DFT results

With ωB97M-V/SMD//B3LYP-D4, we obtain for the reaction S(O)$_2$(OH)(OOH) + GeH$_2$(GeH$_3$)$_2$ → H$_2$SO$_4$ + GeH$_2$(GeH$_3$)(OGeH$_3$) in aqueous solution (in pure water, 1 M undissociated molecules, continuum solvation only) (remark: checked against only a few measurements) a reaction free energy at 25 °C of -363.7 kJ mol⁻¹ and a reaction electronic energy of -366.1 kJ mol⁻¹.